Computed values

We ran r2SCAN+D3(BJ)-ATM on Hf2Zr2S5Te3 (space group Pm) and found that its electronic DOS in a window of about ±0.4 eV centered on the Fermi energy is 0.149 states/eV per atom. When ZrTiSi (space group P4/nmm) is calculated with DFT (r2SCAN), the electronic DOS in a window of about ±0.4 eV centered on the Fermi energy is 0.776 states/eV per atom.